{"compound": "AuBa2Ge", "space_group": "No. 63", "method": "r2SCAN", "⟨ε_2^inter⟩ (800–2500 nm)": 17}
{"compound": "AuK3H4", "space_group": "No. 59", "method": "r²SCAN shifted to the HSE06 gap", "direct absorption edge (α = 1 μm⁻¹) [eV]": 3.16, "theoretical energy difference ΔE (absorption onset minus band gap) [eV]": 0.14, "direct absorption edge (α = 10 μm⁻¹) [eV]": 3.48, "absorption coefficient at 589 nm from direct transitions [per μm]": 0.00, "photovoltaic efficiency limit of a 0.5 μm film from direct optical transitions [%]": 2.9}
{"compound": "TiCo6Zn5", "space_group": "P2/m", "method": "r2SCAN", "(ρλ)_max (worst transport axis) [×10⁻¹⁶ Ω m²]": 41.7}
{"compound": "BiLaRb2Se4", "space_group": "No. 10", "method": "r²SCAN+rVV10", "effective mass of electrons [m_e]": 0.38}